First-principles data

Q: What does DFT (r2SCAN) give for La2SnSi (Amm2)?
A: The bulk resistivity times mean free path along the axis where the product is largest is 31.7 ×10⁻¹⁶ Ω m² and the transport spin polarisation is -1 %.

Task: estimate the DFT (r2SCAN) result for PtNi₂Y₂ (Immm, no. 71).
Answer: hyperbolic bandwidth 0.00 eV and average interband ε₂ between 800 and 2500 nm 30

Q: What does DFT (r2SCAN) give for tetragonal CsN₃ (I4/mcm, no. 140)?
A: The stiffness coefficient c11 is 27.0 GPa, the stiffness coefficient c12 is 14.4 GPa, the stiffness coefficient c13 is 12.5 GPa, the stiffness coefficient c33 is 27.7 GPa, the stiffness coefficient c44 is 4.9 GPa and the stiffness coefficient c66 is 8.5 GPa.

Task: estimate the DFT (r2SCAN) result for Zn₂Rh₄NiTi (P4/mmm, no. 123).
Answer: average QTAIM atomic volume of Ti 8.8 Å^3, average QTAIM atomic volume of Ni 10.7 Å^3, average QTAIM atomic volume of Rh 16.5 Å^3 and average QTAIM atomic volume of Zn 10.6 Å^3

Task: estimate the r²SCAN+rVV10 result for Rb2Ra2O3 (C2/m).
Answer: volume 26.4 Å³/atom

Q: What does r²SCAN+U give for NpInCdCl₆ (P3̄1c, no. 163)?
A: The volume is 32.4 Å³/atom.

Task: estimate the r²SCAN+rVV10 result for USCl₉ (P2₁2₁2₁, no. 19).
Answer: magnetic moment 0.00 μB per atom

Q: What does DFT (r2SCAN) give for Zn₂HfSc₃ (P4/mmm, no. 123)?
A: The unscreened Drude plasma frequency ħω_p is 3.38 eV, the minimum unscreened plasma energy over polarizations is 2.16 eV, the lowest plasmon frequency is 14.19 eV, the plasmonic FOM (−Re ε/Im ε) at 633 nm is 0.02, the percentage of solar radiation absorbed by an opaque slab is 45 % and the VLT (10 nm film) is 32 %.